{"compound": "tetragonal Y2Au4Zn3In", "space_group": "P-4m2", "method": "DFT (r2SCAN)", "resistivity times mean free path along worst axis [×10⁻¹⁶ Ω m²]": 18.9}
{"compound": "triclinic TlZrPS5", "space_group": "P-1", "method": "r²SCAN+rVV10", "gap slope with pressure [meV/GPa]": -101, "calculated gap slope with log volume [eV]": 1.73, "calculated least direct gap slope with log volume [eV]": 1.93, "hydrostatic bulk modulus [GPa]": 17.2}